DFT results

a-In–Ga–Zn–O with cation ratio In:Ga:Zn = 1:1:2, Zn atom (neighbours O at 1.92, 1.97 and 2.04 Å; H at 1.67 Å; nearest metal In at 3.07 Å; 1.67 Å from the defect) at an O vacancy holding one H (charge -1; as H on metal; the missing O was bonded to 3 In and 1 Zn; nearest metals Zn at 1.9 Å, In at 2.2 Å, In at 2.6 Å, In at 3.1 Å and Zn at 3.7 Å) | HSE06 on r2SCAN geometries (remark: such values missed their lab check; a learned potential made the glass; metals trap two of the electrons, and in HSE06 such forms are almost never as stable as charge +1; includes a lasting rearrangement of the glass) | quadrupole coupling C_Q of ⁶⁷Zn: -16.4 MHz | field-gradient asymmetry η: 0.20
a-In–Ga–Zn–O with cation ratio In:Ga:Zn = 3:1:2, Zn atom (bonded to 4 O at 1.96 to 2.07 Å), defect-free, quenched sample 3 | LAK on r2SCAN geometries (remark: such values missed their lab check; a learned potential made the glass) | quadrupole coupling C_Q of ⁶⁷Zn: 19.6 MHz
InGaZnO<sub>4</sub> in a low-density amorphous state at 5.24 g/cm³, Zn atom (bonded to 4 O; 3.69 Å from the defect) at an O vacancy (charge 0; the missing O was bonded to 1 Ga and 2 Zn; nearest metals Ga at 1.4 Å, Zn at 1.6 Å, Zn at 2.4 Å, Zn at 3.2 Å and In at 3.5 Å) | HSE06 on r2SCAN geometries (remark: such values missed their lab check; a learned potential made the glass) | quadrupole coupling C_Q of ⁶⁷Zn: -26.4 MHz
amorphous InZnO_x (In/Zn = 5/1), Zn atom (bonded to 4 O at 1.88 to 2.38 Å), defect-free, quenched sample 1 | DFT-r2SCAN (remark: such values missed their lab check; a learned potential made the glass) | quadrupole coupling C_Q of ⁶⁷Zn: 40.4 MHz | field-gradient asymmetry η: 0.57
a-In–Ga–Zn–O with cation ratio In:Ga:Zn = 2:1:3, Zn atom (bonded to 5 O at 1.92 to 2.19 Å), defect-free, quenched sample 1 | r2SCAN with semicore states (remark: such values missed their lab check; a learned potential made the glass) | quadrupole coupling C_Q of ⁶⁷Zn: -28.8 MHz
amorphous InZnO_x (In/Zn = 2/1), Zn atom (bonded to 4 O; 3.74 Å from the defect) at an O vacancy (charge +2; the missing O was bonded to 3 In; nearest metals In at 2.1 Å, In at 2.6 Å, In at 3.4 Å, In at 3.5 Å and In at 3.5 Å) | DFT-r2SCAN (remark: such values missed their lab check; a learned potential made the glass) | quadrupole coupling C_Q of ⁶⁷Zn: -18.8 MHz | field-gradient asymmetry η: 0.89
amorphous InZnO_x (In/Zn = 1/3), Zn atom (bonded to 4 O; to 3 O without the defect; 2.35 Å from the defect) at an O vacancy (charge 0; the missing O was bonded to 2 In and 2 Zn; nearest metals In at 1.7 Å, Zn at 2.3 Å, In at 2.5 Å, Zn at 2.6 Å and Zn at 3.1 Å) | DFT-r2SCAN (remark: such values missed their lab check; a learned potential made the glass; it may ionize in a larger cell; includes a lasting rearrangement of the glass; the sign means little, as η is near 1) | quadrupole coupling C_Q of ⁶⁷Zn: 20.1 MHz | field-gradient asymmetry η: 0.91
a-In–Ga–Zn–O with cation ratio In:Ga:Zn = 1:3:6, Zn atom (bonded to 4 O; 3.49 Å from the defect) at interstitial H (charge -1; as H on metal; nearest metals Zn at 1.6 Å, Zn at 1.6 Å, In at 2.7 Å, Zn at 3.1 Å and Zn at 3.2 Å) | DFT-r2SCAN (remark: such values missed their lab check; a learned potential made the glass; usually not the lowest form at this charge; includes a lasting rearrangement of the glass) | quadrupole coupling C_Q of ⁶⁷Zn: -20.3 MHz | field-gradient asymmetry η: 0.34
a-In–Ga–Zn–O with cation ratio In:Ga:Zn = 5:1:6, Zn atom (bonded to 4 O; 3.14 Å from the defect) at an O vacancy holding two H (charge 0; as two H on metals; the missing O was bonded to 2 In and 1 Ga; nearest metals Ga at 1.8 Å, In at 2.1 Å, Zn at 3.0 Å, In at 3.2 Å and Zn at 3.4 Å) | HSE06 on r2SCAN geometries (remark: such values missed their lab check; a learned potential made the glass; includes a lasting rearrangement of the glass) | quadrupole coupling C_Q of ⁶⁷Zn: 18.9 MHz
a-In–Ga–Zn–O with cation ratio In:Ga:Zn = 4:2:3, Zn atom (bonded to 5 O at 2.00 to 2.17 Å), defect-free, quenched sample 3 | r2SCAN with semicore states (remark: such values missed their lab check; a learned potential made the glass) | quadrupole coupling C_Q of ⁶⁷Zn: 14.3 MHz
a-In–Ga–Zn–O with cation ratio In:Ga:Zn = 2:1:1, Zn atom (bonded to 5 O; to 4 O without the defect; 3.50 Å from the defect) at an O vacancy (charge 0; the missing O was bonded to 4 In; nearest metals In at 1.9 Å, In at 2.2 Å, In at 2.6 Å, In at 2.7 Å and Zn at 3.2 Å) | LAK on r2SCAN geometries (remark: such values missed their lab check; a learned potential made the glass; the sign means little, as η is near 1) | quadrupole coupling C_Q of ⁶⁷Zn: -26.4 MHz
a-In–Ga–Zn–O with cation ratio In:Ga:Zn = 5:1:3, Zn atom (bonded to 4 O; 3.87 Å from the defect) at an O vacancy holding two H (charge +2; as one H on metal and a hydroxyl; the missing O was bonded to 2 In and 1 Zn; nearest metals In at 2.0 Å, In at 2.1 Å, Zn at 2.3 Å, In at 3.2 Å and Zn at 3.3 Å) | HSE06 on r2SCAN geometries (remark: such values missed their lab check; a learned potential made the glass) | quadrupole coupling C_Q of ⁶⁷Zn: -31.5 MHz
amorphous InZnO_x (In/Zn = 1/5), Zn atom (with a share of the trapped electrons; neighbours O at 1.96 and 1.96 Å; nearest metal Zn at 2.47 Å; 1.36 Å from the defect) at an O vacancy (charge 0; the missing O was bonded to 4 Zn; nearest metals Zn at 1.4 Å, Zn at 1.7 Å, Zn at 2.1 Å, Zn at 2.5 Å and Zn at 3.6 Å) | HSE06 on r2SCAN geometries (remark: such values missed their lab check; a learned potential made the glass) | quadrupole coupling C_Q of ⁶⁷Zn: 42.4 MHz | field-gradient asymmetry η: 0.19
amorphous In-Ga-Zn oxide (In:Ga:Zn = 2:1:2), Zn atom (bonded to 4 O; 3.13 Å from the defect) at interstitial H (charge -1; as H on metal; nearest metals In at 1.9 Å, In at 2.0 Å, Zn at 3.1 Å, Zn at 3.2 Å and In at 3.3 Å) | DFT-r2SCAN (remark: such values missed their lab check; a learned potential made the glass; the structure isn't a minimum in HSE06; usually not the lowest form at this charge) | quadrupole coupling C_Q of ⁶⁷Zn: -20.6 MHz | field-gradient asymmetry η: 0.72
amorphous GaZnO_x (Ga/Zn = 1/5), Zn atom (bonded to 3 O at 1.83 to 2.06 Å), defect-free, quenched sample 1 | DFT-r2SCAN (remark: such values missed their lab check; a learned potential made the glass; the sign means little, as η is near 1) | quadrupole coupling C_Q of ⁶⁷Zn: 45.0 MHz | field-gradient asymmetry η: 0.91
amorphous In-Ga-Zn oxide (In:Ga:Zn = 3:2:1), Zn atom (bonded to 4 O; 3.87 Å from the defect) at an O vacancy holding one H (charge -1; as H on metal; the missing O was bonded to 2 In and 1 Zn; nearest metals In at 2.0 Å, Zn at 2.3 Å, In at 2.5 Å, Ga at 2.8 Å and Ga at 3.4 Å) | HSE06 on r2SCAN geometries (remark: such values missed their lab check; a learned potential made the glass; it may ionize in a larger cell; metals trap two of the electrons, and in HSE06 such forms are almost never as stable as charge +1) | quadrupole coupling C_Q of ⁶⁷Zn: 24.7 MHz
amorphous In-Zn oxide (In:Zn = 1:2), Zn atom (bonded to 4 O; 2.35 Å from the defect) at interstitial H (charge +1; as a hydroxyl; nearest metals Zn at 2.3 Å, Zn at 2.4 Å, In at 2.4 Å, Zn at 2.4 Å and In at 2.8 Å) | LAK on r2SCAN geometries (remark: such values missed their lab check; a learned potential made the glass) | quadrupole coupling C_Q of ⁶⁷Zn: 24.0 MHz
a-In–Ga–Zn–O with cation ratio In:Ga:Zn = 1:1:4, Zn atom (bonded to 5 O; 3.85 Å from the defect) at interstitial H (charge +1; as a hydroxyl; nearest metals Ga at 2.5 Å, Zn at 2.5 Å, Zn at 2.6 Å, Zn at 2.7 Å and In at 2.8 Å) | DFT-r2SCAN (remark: such values missed their lab check; a learned potential made the glass) | quadrupole coupling C_Q of ⁶⁷Zn: 29.4 MHz | field-gradient asymmetry η: 0.83
a-In–Ga–Zn–O with cation ratio In:Ga:Zn = 1:2:1, Zn atom (bonded to 3 O; to 4 O without the defect; 1.51 Å from the defect) at an O vacancy (charge 0; the missing O was bonded to 1 Ga and 3 Zn; nearest metals Zn at 1.5 Å, Zn at 1.6 Å, Zn at 1.6 Å, Ga at 2.7 Å and In at 3.5 Å) | DFT-r2SCAN (remark: such values missed their lab check; a learned potential made the glass; the sign means little, as η is near 1) | quadrupole coupling C_Q of ⁶⁷Zn: 21.2 MHz | field-gradient asymmetry η: 0.98
amorphous GaZnO_x (Ga/Zn = 1/1), Zn atom (bonded to 4 O; 3.86 Å from the defect) at an O vacancy (charge +2; the missing O was bonded to 1 Ga and 2 Zn; nearest metals Ga at 1.8 Å, Zn at 2.1 Å, Zn at 2.2 Å, Ga at 3.2 Å and Zn at 3.5 Å) | DFT-r2SCAN (remark: such values missed their lab check; a learned potential made the glass) | quadrupole coupling C_Q of ⁶⁷Zn: 28.1 MHz | field-gradient asymmetry η: 0.30
amorphous In-Ga-Zn oxide (In:Ga:Zn = 1:3:2), Zn atom (bonded to 4 O at 1.89 to 2.14 Å), defect-free, quenched sample 4 | r2SCAN with semicore states (remark: such values missed their lab check; a learned potential made the glass) | quadrupole coupling C_Q of ⁶⁷Zn: -32.8 MHz
a-In–Ga–Zn–O with cation ratio In:Ga:Zn = 3:1:1, Zn atom (bonded to 4 O; 3.42 Å from the defect) at interstitial H (charge -1; as a hydroxyl; nearest metals In at 2.7 Å, In at 2.8 Å, In at 2.9 Å, Ga at 2.9 Å and Zn at 3.1 Å) | DFT-r2SCAN (remark: such values missed their lab check; a learned potential made the glass; it may ionize in a larger cell; metals trap two of the electrons, and in HSE06 such forms are almost never as stable as charge +1; includes a lasting rearrangement of the glass) | quadrupole coupling C_Q of ⁶⁷Zn: 33.8 MHz | field-gradient asymmetry η: 0.41